Calculated properties

URh2Ge2 (P4/nmm), (100) surface, 4.1 Å film by rVV10 (remark: not the ground state) => electronic density of states near the Fermi level (within about 0.2 eV) 0.954 states/eV per atom, spin polarization near EF 46.08 %, maximum local spin moment 1.611 Bohr magnetons
C4HfMoZr2 (R3m), (11-20) face, 6.5 Å thick film by r2SCAN+SOC => electronic density of states near the Fermi level (within about 0.2 eV) 0.354 states/eV per atom
Al7Co2Fe2 (C2/m), (010) face, 11.1 Å thick film by r²SCAN => electronic density of states near the Fermi level (within about 0.2 eV) 0.405 states/eV per atom, spin polarization near EF -23.49 %, maximum local spin moment 2.260 Bohr magnetons
AuLa4Ru (C2/c), (110) face, 13.9 Å thick film by HSE => electronic density of states near the Fermi level (within about 0.2 eV) 0.758 states/eV per atom
AlCaZn3 (I4mm), (100) face, 10.4 Å thick film by r2SCAN+D3(BJ) => electronic density of states near the Fermi level (within about 0.2 eV) 0.457 states/eV per atom
FePtCu (Imm2), (010) surface, 9.1 Å film by HISS => electronic density of states near the Fermi level (within about 0.2 eV) 0.265 states/eV per atom, spin polarization near EF -14.75 %, maximum local spin moment 3.582 Bohr magnetons
Ag2La2O5 (C2/m), (100) face, 6.1 Å thick film by r²SCAN => electronic density of states near the Fermi level (within about 0.2 eV) 0.274 states/eV per atom
Ba4Mg3 (I4/mmm) by r²SCAN => electronic density of states near the Fermi level (within about 0.2 eV) 0.799 states/eV per atom
Sc2N (I41/amd), (001) surface, 9.5 Å film by SCAN+rVV10 => electronic density of states near the Fermi level (within about 0.2 eV) 0.987 states/eV per atom
La3N2S (P-3m1), (11-20) face, 5.7 Å thick film by r2SCAN+SOC => electronic density of states near the Fermi level (within about 0.2 eV) 0.537 states/eV per atom
Ag2Al4Cu (Imm2), (010) face, 7.7 Å thick film by r²SCAN (remark: doubtful: the cells may differ in a second way, such as a distortion that only some of them made, so their differences needn't come from the stated change) => electronic density of states near the Fermi level (within about 0.2 eV) 0.320 states/eV per atom
NiPd2 (C2/m), (001) face, 11.6 Å thick film by GGA-PBEsol => electronic density of states near the Fermi level (within about 0.2 eV) 1.648 states/eV per atom, spin polarization near EF -71.90 %, maximum local spin moment 0.943 Bohr magnetons
Au2InMg3 (P4/mmm) by GGA-PBEsol (remark: doubtful) => electronic density of states near the Fermi level (within about 0.2 eV) 0.326 states/eV per atom
Zr2CrZn (P4/mmm), (110) surface, 9.2 Å film by HSE => electronic density of states near the Fermi level (within about 0.2 eV) 0.529 states/eV per atom, spin polarization near EF -19.51 %, maximum local spin moment 3.646 Bohr magnetons
AsC2Hf4In (P-6m2) by r2SCAN+SOC => electronic density of states near the Fermi level (within about 0.2 eV) 0.367 states/eV per atom
Al2LaSc (P4/mmm), (110) face, 7.5 Å thick film by HSE => electronic density of states near the Fermi level (within about 0.2 eV) 0.793 states/eV per atom
CaAuGa, (100) film, about 8 Å thick (on the ordered crystal's own axes), with Sr for the outermost Ca by GGA-PBEsol => electronic density of states near the Fermi level (within about 0.2 eV) 0.626 states/eV per atom
Ge2Mg2Rh3 (R-3m), (10-11) face, 10.9 Å thick film by HSE => electronic density of states near the Fermi level (within about 0.2 eV) 0.391 states/eV per atom
CNTa2 (P-6m2), (11-20) face, 7.4 Å thick film by r²SCAN => electronic density of states near the Fermi level (within about 0.2 eV) 0.502 states/eV per atom
Ag4Zr, (110) film, roughly 14 Å in thickness, a {210} face of the cubic parent, outermost silver substituted with zinc by r²SCAN => electronic density of states near the Fermi level (within about 0.2 eV) 0.306 states/eV per atom
CuFeSb, (100) film, about 8 Å thick, with Mn for the outermost Cu by HSE => electronic density of states near the Fermi level (within about 0.2 eV) 0.289 states/eV per atom, spin polarization near EF 43.25 %, maximum local spin moment 4.266 Bohr magnetons
L12 Ir3U, (111) face, 6.9 Å thick film by HSE => electronic density of states near the Fermi level (within about 0.2 eV) 0.671 states/eV per atom
HfNbZr3 (P-1), (010) face, 21.0 Å thick film by r²SCAN => electronic density of states near the Fermi level (within about 0.2 eV) 1.212 states/eV per atom
Ti6GeSi2 (P-62m) by GGA-PBEsol => electronic density of states near the Fermi level (within about 0.2 eV) 0.606 states/eV per atom